Computed values

HSEsol run on Sc-Zn-Cd-Sn compound Sc2ZnCdSn2 (Amm2, no. 38) (remark: doubtful: the cell and its end members may not have kept one structure) finished: E_mix (ref. ScZnSn and ScCdSn, both P63/mmc) = 16.89 meV atom⁻¹